m-ZrO2, Ti_{Zr}-Ca_{Zr} pair, charge state -1, total spin 1/2, approximate point group C1 / DD-PBE0 on HSE06 geometries (remark: this charge is never the stable one) / spin population summed over all Ca atoms 0.01 electrons / spin population summed over all O atoms 1.04 electrons / spin population summed over all Ti atoms -0.02 electrons / spin population summed over all Zr atoms -0.02 electrons
monoclinic HfO2, V_{O}-Ca_{Hf} pair, q = +1, S = 1/2, 3-fold coordinated O site with a mean Hf–O distance of 2.08 Å, approximate C1 symmetry / HSE06 (remark: this charge is never the stable one) / spin population summed over all Ca atoms 0.00 electrons / spin population summed over all Hf atoms -0.03 electrons / spin population summed over all O atoms 1.03 electrons